DFT results

Crystal, Space group, Theory, Result
U3CaCs4O12, "Im-3m, cubic", r²SCAN, 5p orbital population per Cs atom (occupied states) 5.9; centroid of the occupied Cs 5p PDOS (E_VBM = 0) -6.22 eV; 6d orbital population per U atom (occupied states) 1.7; centroid of the occupied U 6d PDOS (E_VBM = 0) -3.02 eV; 5f orbital population per U atom (occupied states) 2.5; centroid of the occupied U 5f PDOS (E_VBM = 0) -1.76 eV
InCo2MnC, "P4/mmm, tetragonal", r²SCAN, E_f 0.05 eV per atom
WCr5, Cmmm, r²SCAN, calculated E_gap 0.00 eV
YRhCu, Cmcm, r²SCAN, 44 component of the elastic stiffness tensor in Voigt notation 30.0 GPa; 55 component of the elastic stiffness tensor in Voigt notation 68.6 GPa; 66 component of the elastic stiffness tensor in Voigt notation 37.4 GPa
brownmillerite-type GaFeCa2O5, -, r2SCAN+U, mean atoms-in-molecules (AIM) charge on Ca 1.59 e; mean atoms-in-molecules (AIM) charge on Fe 1.88 e; mean atoms-in-molecules (AIM) charge on Ga 1.88 e; mean atoms-in-molecules (AIM) charge on O -1.39 e
MnRaSbF, "P4/nmm, tetragonal", r2SCAN+rVV10 shifted to the HSE06 gap, long-wavelength index of refraction 2.71; electronic contribution to the dielectric constant 7.33; refractive index at 589 nm 3.09; long-wavelength refractive-index anisotropy 0.292; birefringence value (Δn) at λ = 589 nm 0.353; optical absorption edge at 1 μm⁻¹ (direct transitions only) 1.64 eV
MgRh2Cu, C2/m, r²SCAN, 4d orbital population per Rh atom (occupied states) 8.5; occupied Rh 4d band center relative to the Fermi level -2.31 eV; 3d orbital population per Cu atom (occupied states) 9.8; occupied Cu 3d band center relative to the Fermi level -2.73 eV
Pd2CoK2O6, "C2/m, monoclinic", r2SCAN+U, "calculated smallest direct band-gap energy Eg,dir 1.36 eV"
C18H20CuN2O10S2, "P-1, triclinic", r2SCAN+rVV10, nearest-neighbour bond length d(Cu–O) 1.92 angstrom
CrTlP2Se7, "C2, monoclinic", r2SCAN+rVV10, separation of the two highest valence bands in the VBM spin channel 0.02 eV
La4Ag5Sb7, I-42m, r2SCAN+rVV10, 400–700 nm absorption cross section per volume of a sphere in water in the small-particle limit 12 μm²/μm³; 700–1350 nm absorption cross section per volume of a sphere in water in the small-particle limit 5.9 μm²/μm³
NbTaS, "P4/nmm, tetragonal", r²SCAN, Vzz(Ta) 15.4 ×10²¹ V/m²; EFG asymmetry (Ta) 0.00; absolute value of the nuclear quadrupole coupling constant of tantalum 1179 MHz; highest zero-field quadrupole resonance frequency of the Ta nuclei 253 MHz; Vzz(Nb) 0.87 ×10²¹ V/m²; EFG asymmetry (Nb) 0.00
Sn3As2P, "I4/mmm, tetragonal", r²SCAN, spectral width of the hyperbolic regime 0.00 eV; mean imaginary part of the interband dielectric function from 800 to 2500 nm 4.7
Ni8HfMg3, "R3m, rhombohedral", r²SCAN, "ε″ (interband, 3 eV) 11; ε″ (interband, 5 eV) 7.5"
Pt7Co5, "Cm, monoclinic", r²SCAN, DOS at EF with SOC 0.66 per eV per atom; spin-orbit-corrected cohesive energy E_coh 5.02 eV per atom
Al5PdCo2Hf2, "P4/mbm, tetragonal", r²SCAN, absolute value of the nuclear quadrupole coupling constant of cobalt 31.3 MHz; highest zero-field quadrupole resonance frequency of the Co nuclei 6.66 MHz; Vzz(Pd) 1.76 ×10²¹ V/m²; EFG asymmetry (Pd) 0.00; absolute value of the nuclear quadrupole coupling constant of palladium 28.0 MHz; highest zero-field quadrupole resonance frequency of the Pd nuclei 8.41 MHz